Calculated properties

According to HSE06 hybrid DFT, an ultrathin sheet of chromium sulfide bromide has an electron affinity of 4.79 eV.